Calculated properties

Compound  Space group  Method  Result
As6CdHfO24Sc4  Imm2, #44  r2SCAN meta-GGA  bulk modulus 161 GPa
N16O24TiZr23  Pmm2, #25  r2SCANh  formation energy -2.9 eV/atom